Calculated properties

According to DFT-HSE06, Cu substituting for Zn in La5Zn2Sn (space group I4/mcm) (1 in 8) has a substitution energy of 0.4 eV.
According to optB88-vdW, tellurium replacing selenium (TeSe) (site 4 of 7) in HfSSe₇Sn₃ (space group P3m1) (site fraction 1/21) (remark: doubtful: it includes the strain energy of another functional's geometry) has a substitution energy of 0.6 eV.
According to DFT (LDA), lead replacing gallium (PbGa) (3-fold site) in Ba₂Ga₅InSr₃ (space group P6̄m2) (site fraction 1/20) (remark: doubtful: it includes the strain energy of another functional's geometry) has a substitution energy of 0.1 eV.
According to MACE-MPA-0 (machine-learned potential), rhenium replacing titanium (ReTi) in LiNbO3-type zinc metatitanate (space group R3c) (site fraction 1/8) has a substitution energy of 5.7 eV.
According to DFT-HSE06, silver replacing niobium (AgNb) in lithium niobite (LiNbO₂) (site fraction 1/8) (remark: doubtful: it includes the strain energy of another functional's geometry) has a substitution energy of 6.9 eV.
According to DFT-HSE06, Pd substituting for Pt in Sr6PtNi (space group P-31c) (1 in 4) has a substitution energy of 0.6 eV.
At the DFT-PBEsol level, Ti substituting for Y in Y2ScGa9 (space group P4/mmm) (1 in 4) (remark: doubtful) shows a substitution energy of 1.0 eV.
At the DFT-PBEsol level, sulfur replacing nitrogen (SN) (site 5 of 6) in Al₃GaN₆Sc₂ (space group P3m1) (site fraction 1/24) shows a substitution energy of 2.5 eV.
According to DFT-PBEsol, iridium replacing palladium (IrPd) in Cs₂PdSb₂ (space group C2/c) (site fraction 1/6) has a substitution energy of 1.7 eV.
At the DFT-HSE06 level, bromine replacing sulfur (BrS) in Cd₃SSeTe (space group P6₃mc) (site fraction 1/6) shows a substitution energy of 0.7 eV.
At the DFT-PBEsol level, cadmium replacing gold (CdAu) in B11 AuTi (space group P4/nmm) (site fraction 1/16) shows a substitution energy of 0.8 eV.
At the vdW-DF2 level, C substituting for B in TaMo2B2 (space group P4/mbm) (1 in 12) (remark: doubtful: it includes the strain energy of another functional's geometry) shows a substitution energy of 2.0 eV.
According to r²SCAN+SOC, niobium replacing molybdenum (NbMo) in MoRhZr₂ (space group P4/mmm) (site fraction 1/8) (remark: doubtful: it includes the strain energy of another functional's geometry) has a substitution energy of 0.2 eV.
At the r²SCAN+D3(BJ)+SOC level, Ti substituting for Ta in TaAs (space group I41md) (1 in 18) (remark: doubtful) shows a substitution energy of -0.7 eV.
At the DFT-HSE06 level, tin replacing aluminum (SnAl) (next to 4 As) in Al₃As₂Sb (space group Pmn2₁) (site fraction 1/12) (remark: doubtful) shows a substitution energy of 1.9 eV.
According to r²SCAN+D4, Ag substituting for Cd in CdHg3STe3 (space group Pmm2) (1 in 4) (remark: doubtful: it includes the strain energy of another functional's geometry) has a substitution energy of 1.4 eV.